Calculated properties

r²SCAN predicts that Ti2W (C2/m) has a cell volume per atom of 16.6 Å3/atom.
PBEsol gives tetragonal Al2CO (P-4m2) (under biaxial strain of +3% in the (001) plane) an E_strained − E_unstrained of 12.75 meV atom⁻¹ and an average in-plane stress (tensile positive) of 6.153 GPa.